Simulation summary

r²SCAN predicts that MgTa6C3S6 [C2/m] has a ρλ along the worst axis of 245 ×10⁻¹⁶ Ω m².
r²SCAN predicts that Zr2Pt2Ag [P4/mbm] has a ρλ along the worst axis of 13.7 ×10⁻¹⁶ Ω m².
r²SCAN predicts that TiPdCu2Zn [P21/m] has a ρλ along the worst axis of 28.1 ×10⁻¹⁶ Ω m² and a degree of spin polarization of the current of 3 %.
r²SCAN predicts that Sr6Rh2Ag [P-31m] has a ρλ along the worst axis of 40.8 ×10⁻¹⁶ Ω m².
r²SCAN predicts that LaPdPt2 [P4/mmm] has a ρλ along the worst axis of 21.0 ×10⁻¹⁶ Ω m².
r²SCAN gives YAu11Ga [C2/m] a ρλ along the worst axis of 20.2 ×10⁻¹⁶ Ω m².
r²SCAN gives Nb13Au3 [Amm2] a ρλ along the worst axis of 15.1 ×10⁻¹⁶ Ω m².
r²SCAN predicts that MoPt2Ag [P4/mmm] has a ρλ along the worst axis of 10.5 ×10⁻¹⁶ Ω m².
r²SCAN predicts that Zr2NiGa3 [Cm] has a ρλ along the worst axis of 22.5 ×10⁻¹⁶ Ω m².
r²SCAN gives La3Fe [Cmcm] a ρλ along the worst axis of 43.1 ×10⁻¹⁶ Ω m².
r²SCAN predicts that Ba2Zn4Ga3Al [P-4m2] has a ρλ along the worst axis of 20.9 ×10⁻¹⁶ Ω m².
r²SCAN predicts that Sc4NiGa [P21/m] has a ρλ along the worst axis of 33.7 ×10⁻¹⁶ Ω m².
r²SCAN predicts that La4MgGa [Pm] has a ρλ along the worst axis of 33.8 ×10⁻¹⁶ Ω m² and a degree of spin polarization of the current of 0.0 %.
r2SCAN+U predicts that BaCuOsO5 [C2/c] has a ρλ along the worst axis of 264 ×10⁻¹⁶ Ω m².
r²SCAN predicts that AuAs2 [C2/c] has a ρλ along the worst axis of 46.2 ×10⁻¹⁶ Ω m².
r²SCAN predicts that ScZr2In [Cmcm] has a ρλ along the worst axis of 35.3 ×10⁻¹⁶ Ω m².
r²SCAN gives YZrB4 [P6/mmm] a ρλ along the worst axis of 15.6 ×10⁻¹⁶ Ω m².
r²SCAN gives Ni5Zn2B2 [Cmce] a ρλ along the worst axis of 18.9 ×10⁻¹⁶ Ω m².
r²SCAN gives V3Al7 [C2/m] a ρλ along the worst axis of 32.9 ×10⁻¹⁶ Ω m².
r²SCAN gives HfPTe [Immm] a ρλ along the worst axis of 214 ×10⁻¹⁶ Ω m².
r²SCAN gives Sr3Pd2Cu2Ge4 [Immm] a ρλ along the worst axis of 57.4 ×10⁻¹⁶ Ω m².
r²SCAN predicts that Mg2Ni3Si5 [Cmc21] has a ρλ along the worst axis of 47.7 ×10⁻¹⁶ Ω m².
r²SCAN predicts that La2IrPdAu [P4/nmm] has a ρλ along the worst axis of 48.3 ×10⁻¹⁶ Ω m².
r²SCAN gives Ti2NbMo3 [Cmmm] a ρλ along the worst axis of 7.31 ×10⁻¹⁶ Ω m².
r²SCAN predicts that Sc6Rh5In [Immm] has a ρλ along the worst axis of 20.1 ×10⁻¹⁶ Ω m².
r²SCAN predicts that Zr2C [R-3m] has a ρλ along the worst axis of 25.6 ×10⁻¹⁶ Ω m².
r²SCAN predicts that Sc2GeN [R-3m] has a ρλ along the worst axis of 49.8 ×10⁻¹⁶ Ω m².
r²SCAN gives Mg4CuIn [C2/c] a ρλ along the worst axis of 17.6 ×10⁻¹⁶ Ω m².
r²SCAN predicts that LaRh3Cu2 [P6/mmm] has a ρλ along the worst axis of 16.5 ×10⁻¹⁶ Ω m².
r²SCAN gives TaPd12Sn3 [P4/mmm] a ρλ along the worst axis of 243 ×10⁻¹⁶ Ω m².
r²SCAN predicts that UNpGa [P-1] has a ρλ along the worst axis of 32.6 ×10⁻¹⁶ Ω m².
r²SCAN predicts that NiSbAs [Pmn21] has a ρλ along the worst axis of 17.8 ×10⁻¹⁶ Ω m².